Simulation summary

| Crystal | Case | Method | Remark | κ_L (300 K, boundary MFP 20 nm) [W/(m·K)] | κ_L (300 K, boundary MFP 100 nm) [W/(m·K)] | κ_L (300 K, boundary MFP 1000 nm) [W/(m·K)] |
|---|---|---|---|---|---|---|
| 4H-silicon carbide | substitutional Er impurity at the Si site (ErSi), 4H polytype, quasi-cubic (k) Si site, charge -1, no free-carrier scattering, 1e20 defects/cm³, averaged over directions | PBEsol (partly with r²SCAN force constants) + T-matrix and Boltzmann transport | the same calculation in r2SCAN missed its lab check on dopants that give free carriers; the defect's scattering is probably a little low; from a small supercell, whose images affect the defect strongly | 25.0 | 52.5 | 79.0 |